Computed values

PBE+D3(BJ) predicts that NbMoSe₂S₂ [P6̄m2, no. 187] (4/4 superlattice) has a formation energy of -0.90 eV/atom.
rSCAN predicts that ordered Ta₀.₅Nb₁.₅BiP [Pmm2, no. 25] (remark: doubtful: it includes the strain energy of another functional's geometry) has a formation energy of -0.22 eV/atom.
r2SCAN gives ordered Al₀.₅Ga₀.₅Sb₀.₂₅As₀.₇₅ [P3m1, no. 156] (4/4 superlattice) a formation energy of -0.43 eV/atom.
r2SCAN predicts that SrLaPd₄Ge₄ [P4/mmm, no. 123] (1/1 superlattice) has a formation energy of -0.81 eV/atom.
MS2 gives antiperovskite Y₃AlC (remark: doubtful: it includes the strain energy of another functional's geometry) a formation energy of -0.50 eV/atom.
MACE-MPA-0 (machine-learned potential) gives Hf2PtGa [Pmmm] a formation energy of -0.68 eV/atom.
PET-MAD-S 1.6 (machine-learned potential) gives ordered Cd₀.₂₅Mg₀.₂₅Zn₀.₅S [P4̄2m, no. 111] a formation energy of -1.12 eV/atom.
PBEsol gives RuPtNi₂Si₄ [Pm, no. 6] a formation energy of -0.64 eV/atom.
PBEsol predicts that VCrMo₂N₄ [P3̄m1, no. 164] (1/1 superlattice) (remark: doubtful) has a formation energy of -1.05 eV/atom.
SCAN predicts that SnPbSi2CGe3 [Pmm2] (1 + 1 superlattice) has a formation energy of 0.35 eV/atom.
PBEsol gives SnMoNi6 [Pmm2] (1 + 1 superlattice) a formation energy of -0.14 eV/atom.
revPBE predicts that AlGaNP [Pm, no. 6] (1/1 superlattice) (remark: doubtful: it includes the strain energy of another functional's geometry) has a formation energy of -0.34 eV/atom.
PET-MAD-S 1.6 (machine-learned potential) gives ordered Cd₀.₇₅Zn₀.₂₅S₀.₅Te₀.₂₅Se₀.₂₅ [Pm, no. 6] (1/1 superlattice) a formation energy of -0.76 eV/atom.
r2SCAN gives Zr₃CN [R3m, no. 160] (remark: doubtful: it includes the strain energy of another functional's geometry) a formation energy of -1.24 eV/atom.
PBEsol gives Al₂B₂N₂AsP [P3m1, no. 156] (3/3 superlattice) a formation energy of -0.70 eV/atom.
PET-OMat-S (machine-learned potential) gives Zn4S2TeSe [P-4m2] (1 + 1 superlattice) a formation energy of -0.67 eV/atom.
PET-OMat-S+D3(BJ) (machine-learned potential) gives a sheet of InSe a formation energy of -0.42 eV/atom.
PBEsol gives ordered CdTe₀.₅Se₀.₅ [P3m1, no. 156] a formation energy of -0.45 eV/atom.
PBEsol predicts that SnPbCSi [Pmm2] (1 + 1 superlattice) has a formation energy of 0.88 eV/atom.
r2SCAN+D3(BJ) gives ZrSnSe₂S₂ [Cm, no. 8] (1/1 superlattice) a formation energy of -1.05 eV/atom.
MACE-MPA-0 (machine-learned potential) predicts that SnPbSTe [Pm, no. 6] (3/3 superlattice) has a formation energy of -0.39 eV/atom.
LDA gives WSiGe [Cmme, no. 67] (2/2 superlattice) a formation energy of -0.22 eV/atom.
PBEsol predicts that Li2CuAgF4 [P-3m1] (2 + 2 superlattice) has a formation energy of -1.90 eV/atom.
r2SCAN predicts that BaNi₂AsP [Cmmm, no. 65] (1/1 superlattice) (remark: doubtful: it includes the strain energy of another functional's geometry) has a formation energy of -0.81 eV/atom.